Calculated properties

An O atom (bonded to 1 In, 1 Ga and 1 Zn; to 2 In, 1 Ga and 1 Zn without the defect; 3.01 Å from the defect) at interstitial H (charge +1; as a hydroxyl; nearest metals Ga at 2.4 Å, Zn at 2.5 Å, In at 2.9 Å, Zn at 2.9 Å and Zn at 3.0 Å) in amorphous InGaZnO4 of low density (5.24 g/cm³) was studied in r2SCAN meta-GGA (remark: such values missed their lab check; a learned potential made the glass; includes a lasting rearrangement of the glass), where its quadrupole coupling C_Q of ¹⁷O equals 2.97 MHz and its field-gradient asymmetry η equals 0.81.